We ran LDA on monoclinic P21/c ZrO2 with 3.12% cation-site Ba doping and 1.56% of O sites vacant for charge compensation (clamped to the polar phase's (111) plane at +3% biaxial strain, in its own lowest orientation, one quasi-random Zr31BaO63 cell) (remark: not checked against measurements) and found that its average low-frequency dielectric constant at constant strain is 21.1, its clamped out-of-plane static dielectric constant, long axis tilted ~55° and 2-fold axis ~55° from the film normal, the normal lying within the obtuse angle is 21.5, its average ion-clamped dielectric constant ε∞ is 5.41, its ε_min^S (static, smallest principal value) is 17.5, its intermediate principal low-frequency dielectric constant at constant strain, ionic plus electronic is 22.2 and its greatest principal value of the static relative permittivity tensor at zero strain change is 23.5.
When the tetragonal (P42/nmc) phase of ZrO2 doped with Al on 6.25% of cation sites, with 1.56% of the O sites vacant for charge compensation (clamped to the polar phase's (001) plane at -1% biaxial strain, in its own lowest orientation, one quasi-random Zr30Al2O63 cell) is calculated with LDA (remark: the same calculation in r2SCAN+rVV10 missed its lab check), the average low-frequency dielectric constant at constant strain is 34.5, the static permittivity normal to the film at fixed strain, with its fourfold axis in the film's plane is 41.8, the ε_min^S (static, smallest principal value) is 20.7, the intermediate principal low-frequency dielectric constant at constant strain, ionic plus electronic is 40.3 and the greatest principal value of the static relative permittivity tensor at zero strain change is 42.4.
When V,N-codoped t-HfO2 (P42/nmc) with 3.12% V on the cation sublattice and 1.56% N on the anion sublattice (stress-free, one quasi-random Hf31VO63N cell) is calculated with LDA (remark: the same calculation in r2SCAN+rVV10 missed its lab check; the tetragonal cell is distorted, and is tetragonal only on average), the average low-frequency dielectric constant at constant strain is 28.9, the ε_min^S (static, smallest principal value) is 19.5, the intermediate principal low-frequency dielectric constant at constant strain, ionic plus electronic is 31.7 and the greatest principal value of the static relative permittivity tensor at zero strain change is 35.5.
When monoclinic P21/c Hf0.5Zr0.5O2 with 12.5% cation-site Ga doping and 3.12% of O sites vacant for charge compensation (clamped to the polar phase's (111) plane at 0% biaxial strain, in its own lowest orientation, one quasi-random Hf14Zr14Ga4O62 cell) is calculated with GGA-PBEsol (remark: not checked against measurements; the monoclinic phase is strongly distorted), the average low-frequency dielectric constant at constant strain is 24.2, the static permittivity normal to the film at fixed strain, with its long axis at about 55° to the film's normal, its twofold axis at about 55° to the film's normal and the normal within its acute angle is 21.8, the average ion-clamped dielectric constant ε∞ is 5.00, the ε_min^S (static, smallest principal value) is 17.6, the intermediate principal low-frequency dielectric constant at constant strain, ionic plus electronic is 22.9 and the greatest principal value of the static relative permittivity tensor at zero strain change is 32.2.
When P42/nmc ZrO2 containing 12.5 cation% Y, 6.25 cation% Ge and compensating vacancies on 3.12% of O sites (stress-free, one quasi-random Zr26Y4Ge2O62 cell) is calculated with GGA-PBEsol (remark: the same calculation in r2SCAN+rVV10 missed its lab check), the average low-frequency dielectric constant at constant strain is 37.0, the ε_min^S (static, smallest principal value) is 29.0, the intermediate principal low-frequency dielectric constant at constant strain, ionic plus electronic is 37.0 and the greatest principal value of the static relative permittivity tensor at zero strain change is 44.9.
When perovskite SrTiO3:Mg,La (1 Mg_Ti + 2 La_Sr per 4 f.u.) (lowest arrangement found, stress-free, space group P1, pseudocubic axes a ≤ b ≤ c, single domain at 0 K and fixed strain) is calculated with r²SCAN+rVV10 with PBEsol's Born charges and ε∞ (remark: this method missed its lab check; the cell is polar, so this may be a frozen ferroelectric's response; omits the quantum motion that keeps real SrTiO3 non-polar), the orientationally averaged static dielectric constant is 90.7, the static εr (E ∥ a) is 79.4, the b-axis static k value is 57.0 and the static permittivity εc is 136.
We ran LDA on vacancy-compensated Er-doped Pca2₁ ZrO2, Er on 6.25% of cation sites and vacancies on 1.56% of O sites ((001) film at 0% biaxial strain, one quasi-random Zr30Er2O63 cell) (remark: not checked against measurements) and found that its average low-frequency dielectric constant at constant strain is 24.8, its out-of-plane static dielectric constant at fixed strain is 27.4, its average ion-clamped dielectric constant ε∞ is 5.41, its static relative permittivity εr along the long axis a at constant strain is 21.0, its strain-clamped static dielectric constant εbb is 26.2 and its polar-axis (c) static dielectric constant, strain-clamped is 27.4.
When the tetragonal (P42/nmc) phase of ZrO2 doped with Mg on 9.38% of cation sites, with 4.69% of the O sites vacant for charge compensation (stress-free, one quasi-random Zr29Mg3O61 cell) is calculated with HSE06 (remark: the same calculation in r2SCAN+rVV10 missed its lab check; the tetragonal cell is distorted, and is tetragonal only on average), the average low-frequency dielectric constant at constant strain is 34.3, the ε_min^S (static, smallest principal value) is 23.3, the intermediate principal low-frequency dielectric constant at constant strain, ionic plus electronic is 34.2 and the greatest principal value of the static relative permittivity tensor at zero strain change is 45.3.
When vacancy-compensated Sc-doped Pca2₁ ZrO2, Sc on 6.25% of cation sites and vacancies on 1.56% of O sites ((001) film at +3% biaxial strain, one quasi-random Zr30Sc2O63 cell) is calculated with r²SCAN (remark: not checked against measurements), the average low-frequency dielectric constant at constant strain is 30.1, the out-of-plane static dielectric constant at fixed strain is 32.0, the average ion-clamped dielectric constant ε∞ is 4.94, the static relative permittivity εr along the long axis a at constant strain is 22.3, the strain-clamped static dielectric constant εbb is 35.9 and the polar-axis (c) static dielectric constant, strain-clamped is 32.0.
We ran LDA on a rutile TiO2 supercell (8 formula units) containing 1 oxygen vacancy and 2 Bi substituting for Ti (lowest arrangement found, stress-free, space group Cm, the ideal rutile cell's axes a ≤ b, single domain at 0 K and fixed strain) (remark: the same calculation in r2SCAN+rVV10 missed its lab check; the cell is polar, so this may be a frozen ferroelectric's response; undoped rutile TiO2 comes out much too soft) and found that its orientationally averaged static dielectric constant is 34.2, its static εr (E ∥ a) is 31.5, its b-axis static k value is 31.5 and its static permittivity εc is 39.5.
When tetragonal (P42/nmc) ZrO2 with Ti on 6.25% of the cation sites (clamped to the polar phase's (001) plane at 0% biaxial strain, in its own lowest orientation, one quasi-random Zr30Ti2O64 cell) is calculated with r²SCAN (remark: the same calculation in r2SCAN+rVV10 missed its lab check), the average low-frequency dielectric constant at constant strain is 52.5, the static permittivity normal to the film at fixed strain, with its fourfold axis in the film's plane is 74.8, the ε_min^S (static, smallest principal value) is 18.3, the intermediate principal low-frequency dielectric constant at constant strain, ionic plus electronic is 56.9 and the greatest principal value of the static relative permittivity tensor at zero strain change is 82.3.
When monoclinic P21/c ZrO2 with 3.12% cation-site Sr doping and 1.56% of O sites vacant for charge compensation (clamped to the polar phase's (001) plane at -3% biaxial strain, in its own lowest orientation, one quasi-random Zr31SrO63 cell) is calculated with GGA-PBEsol (remark: not checked against measurements), the average low-frequency dielectric constant at constant strain is 19.6, the static permittivity normal to the film at fixed strain, with its long axis along the film's normal and its twofold axis in the film's plane is 16.8, the average ion-clamped dielectric constant ε∞ is 5.30, the ε_min^S (static, smallest principal value) is 16.6, the intermediate principal low-frequency dielectric constant at constant strain, ionic plus electronic is 20.5 and the greatest principal value of the static relative permittivity tensor at zero strain change is 21.6.
We ran LDA on the tetragonal (P42/nmc) phase of Hf0.5Zr0.5O2 doped with Mg on 3.12% of cation sites, with 1.56% of the O sites vacant for charge compensation (clamped to the polar phase's (111) plane at +3% biaxial strain, in its own lowest orientation, one quasi-random Zr16Hf15MgO63 cell) (remark: the same calculation in r2SCAN+rVV10 missed its lab check; the tetragonal cell is distorted, and is tetragonal only on average) and found that its average low-frequency dielectric constant at constant strain is 28.5, its static relative permittivity perpendicular to the film plane, strain held fixed, 4-fold axis inclined about 55° to the normal is 23.5, its ε_min^S (static, smallest principal value) is 20.5, its intermediate principal low-frequency dielectric constant at constant strain, ionic plus electronic is 29.1 and its greatest principal value of the static relative permittivity tensor at zero strain change is 36.0.
We ran r²SCAN on silicon-doped ZrO2 in the polar Pca2_1 phase, Si on 3.12% of cation sites (stress-free, one quasi-random Zr31SiO64 cell) and found that its average low-frequency dielectric constant at constant strain is 26.8, its static relative permittivity εr along the long axis a at constant strain is 21.4, its strain-clamped static dielectric constant εbb is 29.1 and its polar-axis (c) static dielectric constant, strain-clamped is 29.7.
We ran GGA-PBEsol on the Ruddlesden–Popper (RP) compound Ca3Zr2O7 ((001) film at +2% biaxial strain, space group Cmc21, the ideal Ruddlesden-Popper cell's axes a ≤ b, single domain at 0 K and fixed strain) (remark: not checked against measurements; the cell is polar, so this may be a frozen ferroelectric's response) and found that its orientationally averaged static dielectric constant is 31.5, its static relative permittivity along the film normal is 21.3, its static εr (E ∥ a) is 36.6, its b-axis static k value is 36.6 and its static permittivity εc is 21.3.
We ran r²SCAN+rVV10 on polar orthorhombic (Pca21) Hf0.5Zr0.5O2 with Si on 3.12% of the cation sites (stress-free, one quasi-random Zr16Hf15SiO64 cell) and found that its average low-frequency dielectric constant at constant strain is 23.0, its static relative permittivity εr along the long axis a at constant strain is 20.2, its strain-clamped static dielectric constant εbb is 24.4 and its polar-axis (c) static dielectric constant, strain-clamped is 24.5.